Within r2SCAN+rVV10, the reaction Ru(acac)2(CO)2 → Ru(acac)2(CO)* + CO (Ru(acac)2(CO)2 = bis(acetylacetonato)dicarbonylruthenium) on O-covered TiN(111) (1 ML O in the sites the next N layer would occupy), 1/3 of the O carrying H (lateral cell area: 1.62 nm²) is found to have a length of the new Ru-O bond in the product of 2.19 Å.
Within r2SCAN+rVV10, the reaction Ru(tmm)(CO)3 → Ru(tmm)(CO)2* + CO (Ru(tmm)(CO)3 = tricarbonyl(trimethylenemethane)ruthenium) on monoclinic HfO2(-111) hydroxylated to 2.3 OH/nm² at terminal sites and 2.3 OH/nm² at bridging sites (lateral cell area: 1.31 nm²) is found to have a length of the new Ru-O bond in the product of 2.24 Å.
Within r2SCAN+rVV10, the reaction O-H* + Ru(acac)3 → O-Ru(acac)2* + Hacac (Ru(acac)3 = tris(acetylacetonato)ruthenium) on hydroxylated m-ZrO2(-111) surface (4.5 bridging OH/nm²) (lateral cell area: 1.33 nm²) is found to have a length of the new Ru-O bond in the product of 1.88 Å.
Within r2SCAN+rVV10, the reaction Ru(dmbd)(CO)3 → Ru(dmbd)(CO)2* + CO (Ru(dmbd)(CO)3 = tricarbonyl(2,3-dimethylbutadiene)ruthenium) on a-InGaZnO4 with a surface OH coverage of 6.9 per nm² (lateral cell area: 1.16 nm²) (remark: one patch of a glass that a learned potential made; the slab has a lower form) is found to have a length of the new Ru-O bond in the product of 2.26 Å.
Within r2SCAN+rVV10, the reaction Ru(cymene)(chd) → Ru(cymene)* + chd (Ru(cymene)(chd) = (1,3-cyclohexadiene)(p-cymene)ruthenium) on a-Ta2O5 with a surface OH coverage of 4.7 per nm² (lateral cell area: 1.27 nm²) (remark: one patch of a glass that a learned potential made; the slab has a lower form) is found to have a length of the new Ru-O bond in the product of 2.14 Å.
Within r2SCAN+rVV10, the reaction O-H* + RuO4 → O-RuO3(OH)* on a-Al2O3 with a surface OH coverage of 7.2 per nm² (lateral cell area: 1.11 nm²) (remark: one patch of a glass that a learned potential made; the slab has a lower form) is found to have a length of the new Ru-O bond in the product of 2.17 Å.